Simulation summary

Compound	Space group	Case	Functional	Result
Co₃Au₃Sn₂	P6̄m2	-	PET-OMat-S (machine-learned potential)	bulk modulus 110 GPa
Tl2Ga2P2SbAs	Pmm2	-	MS2	density of states within about 0.2 eV of the Fermi level 0.062 states/eV per atom
cubic LaAlO₃	-	(001) biaxial strain, ε = -2.25%	PET-MAD-S 1.6 (machine-learned potential)	energy relative to the unstrained cell 13.98 meV/atom; mean in-plane stress, positive in tension -9.703 GPa
CoAl	R3̄m	(0001) biaxial strain, ε = +2%	LDA (VWN)	net magnetic moment 0.26 μB/atom